[r²SCAN] CaZnO2 (Pnma), neutral O vacancy (6-fold site), 32-atom cell (remark: doubtful: the result may have an error that comes from the set-up or the analysis): mean outward NN displacement Δr around the defect = -0.043 Å
[r²SCAN] TaMoCuAl8 (Cm), neutral Al vacancy (next to 8 Al, 2 Cu and 2 Ta), 33-atom cell: mean outward NN displacement Δr around the defect = -0.035 Å, maximum change in position of a host atom = 0.559 Å
[r²SCAN] Pd3Ir (I4/mmm, no. 139), neutral Ir-on-Pd antisite defect (site 1 of 2), 32-site supercell: mean outward NN displacement Δr around the defect = -0.021 Å, maximum change in position of a host atom = 0.069 Å
[r²SCAN] Ca2PdAl3 (R-3m), neutral Al-on-Ca antisite, 24-atom cell: mean outward NN displacement Δr around the defect = -0.040 Å, maximum change in position of a host atom = 0.079 Å
[r²SCAN] Ga2BAs3 (I-4m2, no. 119), neutral As-on-B antisite defect, 54-site supercell: mean outward NN displacement Δr around the defect = 0.333 Å, maximum change in position of a host atom = 0.356 Å
[r²SCAN] ZnWNb6 (I4/mmm, no. 139), neutral vacant W site, 32-site supercell: mean outward NN displacement Δr around the defect = -0.046 Å, maximum change in position of a host atom = 0.074 Å
[r²SCAN] Mn3TeO8 (P2, no. 3), neutral vacant O site (site 4 of 4), 24-site supercell (remark: doubtful: the cell's symmetry or starting geometry may have kept it from a lower structure): mean outward NN displacement Δr around the defect = 0.010 Å, maximum change in position of a host atom = 0.254 Å
[r²SCAN] Au2Cr (I4/mmm, no. 139), neutral vacant Au site, 24-site supercell: mean outward NN displacement Δr around the defect = -0.066 Å, maximum change in position of a host atom = 0.115 Å
[r²SCAN] SrAgIn2 (Cmcm), neutral In vacancy, 32-atom cell: mean outward NN displacement Δr around the defect = -0.030 Å, maximum change in position of a host atom = 0.292 Å
[r²SCAN] NbTi4ZrN6 (P2/m, no. 10), neutral vacant Ti site (site 1 of 2), 24-site supercell: mean outward NN displacement Δr around the defect = 0.079 Å, maximum change in position of a host atom = 0.152 Å
[r²SCAN] Al2Zr5Sb (Fmmm, no. 69), neutral vacant Al site, 32-site supercell: mean outward NN displacement Δr around the defect = 0.011 Å, maximum change in position of a host atom = 0.221 Å
[r²SCAN] Pt4Zr3Sb4 (I-42m, no. 121), neutral vacant Zr site (site 2 of 2), 33-site supercell: mean outward NN displacement Δr around the defect = 0.076 Å, maximum change in position of a host atom = 0.117 Å